First-principles data

La4Mg (space group I4/m); r²SCAN; net spin moment: 0.00 Bohr magnetons per atom
As4 Sn2 Sr2 Th1 (space group No. 164); r2SCAN+rVV10; net spin moment: 0.00 Bohr magnetons per atom
Cd4 Lu1 Ni1 (space group No. 63); r²SCAN; net spin moment: 0.00 Bohr magnetons per atom
Ag2 Cl3 Na1 (space group No. 139); r²SCAN; net spin moment: 0.00 Bohr magnetons per atom
Cu1 In1 Se4 Sn1 (space group No. 82); r2SCAN+rVV10; net spin moment: 0.00 Bohr magnetons per atom
Li1 Rh1 (space group No. 221); r²SCAN (remark: the magnetic order is undecided); net spin moment: 0.18 Bohr magnetons per atom
BaCaNI (space group R-3m); r2SCAN+rVV10; net spin moment: 0.00 Bohr magnetons per atom
Ge2 O7 Sr1 Zn2 (space group No. 63); r²SCAN; net spin moment: 0.00 Bohr magnetons per atom
Ge1 Na1 O5 Ta1 (space group No. 15); r2SCAN+rVV10; net spin moment: 0.00 Bohr magnetons per atom
CsY(CN2)F2 (space group P4/nmm); r²SCAN; net spin moment: 0.00 Bohr magnetons per atom
Co1 F4 Li2 (space group No. 139); r2SCAN+U; net spin moment: 0.00 Bohr magnetons per atom
Ag3P16I3 (space group Pmn21); r²SCAN; net spin moment: 0.00 Bohr magnetons per atom
F4 Lu1 Na1 (space group No. 36); r²SCAN; net spin moment: 0.00 Bohr magnetons per atom
Ru3 Sc2 Tc1 (space group No. 194); r²SCAN; net spin moment: 0.00 Bohr magnetons per atom
Ga1 Na1 O6 Se2 (space group No. 62); r²SCAN; net spin moment: 0.00 Bohr magnetons per atom
Mg1 N2 Th1 (space group No. 141); r²SCAN; net spin moment: 0.00 Bohr magnetons per atom